RuAl(110) bonded to Zr-terminated CaZrO<sub>3</sub>(010) by r2SCAN+rVV10 (remark: this method failed a lab check: a work of adhesion's change between two substrates) => work of separation 1.47 J m-2, adhesion energy W<sub>ad</sub> (capped at twice the metal's surface energy) 1.47 J m-2, contact angle (CA) 117 deg
Ag<sub>2</sub>BaSnS<sub>4</sub>(001) (I222) deposited on Rb<sub>2</sub>PbCl<sub>6</sub>(100) (Fm-3m) by r2SCAN+rVV10 => work of separation 0.353 J m-2, smallest cross-interface atomic separation 3.07 angstrom, interface dipole potential step ΔV 0.138 eV
Ti(0001) (P6<sub>3</sub>/mmc) deposited on GaSe(0001) (P6<sub>3</sub>/mmc) by r2SCAN+rVV10 (remark: this method failed a lab check: work of separation) => work of separation 2.04 J m-2
TaS<sub>2</sub>(0001) (P6<sub>3</sub>/mmc) deposited on Co<sub>2</sub>FeAl(111) (Fm-3m), coincidence cell 2 by r2SCAN+rVV10 => work of separation 2.23 J m-2, smallest cross-interface atomic separation 2.17 angstrom, Φ(TaS<sub>2</sub>) − Φ(Co<sub>2</sub>FeAl) 2.17 eV
KMgF<sub>3</sub>(110) (Pm-3m) deposited on SnO<sub>2</sub>(100) (P4<sub>2</sub>/mnm) by r2SCAN+rVV10 => work of separation 1.51 J m-2, smallest cross-interface atomic separation 2.07 angstrom, interface dipole potential step ΔV -1.14 eV
W(110) (Im-3m) deposited on TiC(100) (Fm-3m) by r2SCAN+rVV10 => work of separation 4.49 J m-2, smallest cross-interface atomic separation 2.13 angstrom, Φ(W) − Φ(TiC) 0.388 eV
TmAu(100) (Pm-3m) deposited on SnO<sub>2</sub>(100) (P4<sub>2</sub>/mnm), coincidence cell 3 by r2SCAN+rVV10 (remark: this method failed a lab check: work of separation) => work of separation 4.72 J m-2
Li<sub>2</sub>S(110) (Fm-3m) deposited on AlInP<sub>2</sub>(112) (P-4m2) [zincblende (110)], coincidence cell 4 by r2SCAN+rVV10 => work of separation 0.501 J m-2, smallest cross-interface atomic separation 2.37 angstrom, interface dipole potential step ΔV -1.06 eV